* Zr(NEtMe)4 adsorbed on bare Si(100), with buckled dimers (p(2×2)), coverage 0.42 per nm², intact: r2SCAN+rVV10 (remark: partly dissociated, with a bond stretched by over 18%) min. d(Zr–Si), adsorbate Zr to surface Si 2.97 Å, min. d(N–Si), adsorbate N to surface Si 1.84 Å, largest Δd(Zr-N) on adsorption 0.380 Å, largest Δd(C-N) on adsorption 0.047 Å, largest Δd(C-H) on adsorption -0.014 Å
* ZrI3 adsorbed on Si-terminated ZrSi2(021) (axes c < a < b): rev-vdW-DF2 minimum bond length from adsorbed-species zirconium to surface silicon 2.63 Å, shortest Zr(adsorbate)–Zr(surface) bond length 3.35 Å, minimum bond length from adsorbed-species iodine to surface zirconium 3.20 Å, longest Zr-I bond length in the adsorbate 2.88 Å